Calculations on the reaction Ir(hfac)(CO)2* → Ir(CO)2* + hfac* on Ir(211) precovered with 5.5 H per nm² (1.82 nm² cell, hfac: hexafluoroacetylacetonate) with harmonic transition-state theory on r²SCAN+rVV10//rev-vdW-DF2 (remark: the same calculation in rev-vdW-DF2 missed its lab check on clean surfaces' barriers; may be too fast, as any rise to the separated fragments isn't counted) yield a log10 of the forward rate constant in s⁻¹ at 200 °C of 9.3, a log10 of the forward rate constant in s⁻¹ at 300 °C of 10.0, a log10 of the forward rate constant in s⁻¹ at 400 °C of 10.5 and a log₁₀ of the reaction probability per gas-surface collision at 300 °C, without blocking by the layer of 0.0.

Calculations on the reaction Rh(MeCp)(chd)* + O* → Rh(MeCp)* + cyclo[CH(O)CHCH2CH2CHCH]* on Rh(211) precovered with 7.9 O per nm² (1.78 nm² cell, chd: 1,3-cyclohexadiene) with harmonic transition-state theory on optB88-vdW//rev-vdW-DF2 (remark: the same calculation in rev-vdW-DF2 missed its lab check on clean surfaces' barriers; the layer rearranges into a higher form than its reference, and a lower one may exist; an adsorbate's ring lies on the surface, and has nearly left its metal; the barrier may be too low, as DFT didn't follow the whole path; an earlier saddle may be higher; may be too fast, as any rise to the separated fragments isn't counted) yield a log10 of the site-normalized forward rate constant in s⁻¹ at unit coverages, 200 °C of 2.1, a log10 of the site-normalized forward rate constant in s⁻¹ at unit coverages, 300 °C of 4.0 and a log10 of the site-normalized forward rate constant in s⁻¹ at unit coverages, 400 °C of 5.3.

Calculations on the reaction Ti(N(CH3)2)3(Cp)* → Ti(N(CH3)2)2(Cp)* + N(CH3)2* on Si-terminated C54-TiSi2(111) precovered with 17.6 Ti per nm² (slab area 1.82 × 10⁻¹⁴ cm² per cell) with harmonic transition-state theory on optB88-vdW//rev-vdW-DF2 (remark: the same calculation in rev-vdW-DF2 missed its lab check on clean surfaces' barriers; the program warned about an electronic state; an adsorbed state may be short-lived; the surface itself rearranges; may be too fast, as any rise to the separated fragments isn't counted) yield a log10 of the forward rate constant in s⁻¹ at 200 °C of 6.7, a log10 of the forward rate constant in s⁻¹ at 300 °C of 7.7 and a log10 of the forward rate constant in s⁻¹ at 400 °C of 8.4.

Calculations on the reaction TaCp2* + H* → Ta(Cp)* + CpH* on Si-terminated TaSi2(10-12) with harmonic transition-state theory on r²SCAN+rVV10//rev-vdW-DF2 (remark: the same calculation in rev-vdW-DF2 missed its lab check on barriers; the saddle is only one stage's, and another may be higher; the barrier may be far too high, as the path may not begin at the reactant's lowest pose; DFT didn't follow the whole path) yield a log10 of the site-normalized forward rate constant in s⁻¹ at unit coverages, 200 °C of 0.6, a log10 of the site-normalized forward rate constant in s⁻¹ at unit coverages, 300 °C of 2.8, a log10 of the site-normalized forward rate constant in s⁻¹ at unit coverages, 400 °C of 4.3 and a log10 kb (s⁻¹ per site, unit coverages) at 300 °C of -7.5.